Simulation summary

At the r²SCAN level, the (001) NbRh surface (P2/m, no. 10) (NbRh-terminated, with NbRh beneath) shows a work function of 4.51 eV.
At the r2SCAN+rVV10 level, Au/Bi site exchange in Pr3Au3Bi4 (I-43d, no. 220) (charge: 0) shows an energy to exchange two nearby atoms of 3.32 eV.
At the r²SCAN level, the (10-11) surface of kagome FeSn (P6/mmm) (ending in half a plane of Fe over Sn) shows a tensile surface stress averaged over directions of 1.0 N/m.
According to HSE, F(O)–H(i) in B1 MgO has a transition level above valence band (+2/0) of 3.70 eV and a transition level below conduction band (+2/0) of 2.84 eV.